DFT-r2SCAN run on SnP3 (space group R-3m), (10-11) surface, 5.4 Å film finished: N(E) within ~0.2 eV of E_F = 0.272 states/eV per atom
DFT-PBEsol run on HfTiSi2 (space group Pmc21), (010) surface, 5.1 Å film finished: N(E) within ~0.2 eV of E_F = 1.070 states/eV per atom